Simulation summary

At the r2SCAN, from the Fermi surface level, YHf3N4 [R-3m, No. 166] shows an average plasma frequency of 6.91 eV. At the r2SCAN, from the Fermi surface level, Ta2Al4C5 [R-3m, No. 166] shows an average plasma frequency of 2.93 eV. At the r2SCAN+rVV10, from the Fermi surface level, NiAs-type ScTe [P63/mmc] shows an average plasma frequency of 3.21 eV. At the r2SCAN+rVV10, from the Fermi surface level, BaIn [Cmcm] shows an average plasma frequency of 2.00 eV. According to r2SCAN, from the Fermi surface, IrAuIn4 [P4/mmm, No. 123] has an average plasma frequency of 6.68 eV. At the r2SCAN, from the Fermi surface level, TaNb3 [Fm-3m, No. 225] shows an average plasma frequency of 8.83 eV. According to r2SCAN, from the Fermi surface, A15 Nb3Te has an average plasma frequency of 4.61 eV. At the r2SCAN, from the Fermi surface level, Y4Co3Cu [Pmm2, No. 25] shows an average plasma frequency of 1.56 eV. At the r2SCAN, from the Fermi surface level, InNb2S4 [Imm2, No. 44] shows an average plasma frequency of 2.24 eV. According to r2SCAN+rVV10, from the Fermi surface, CaRhAs2 [Cmcm, No. 63] has an average plasma frequency of 3.97 eV. At the r2SCAN+rVV10, from the Fermi surface level, Ba5SbI4 [I4/m, No. 87] shows an average plasma frequency of 3.55 eV. According to r2SCAN+rVV10, from the Fermi surface, MgRh2 [P6_3/mmc, No. 194] has an average plasma frequency of 4.83 eV. According to r2SCAN, from the Fermi surface, NaNb5Se8 [C2/m, No. 12] has an average plasma frequency of 1.70 eV. According to r2SCAN, from the Fermi surface, NbAu [Cmme] has an average plasma frequency of 6.17 eV. According to r2SCAN, from the Fermi surface, Y2AgAl3 [Cm, No. 8] has an average plasma frequency of 3.31 eV. At the r2SCAN, from the Fermi surface level, GaSn2Bi [I-42d, No. 122] shows an average plasma frequency of 1.48 eV.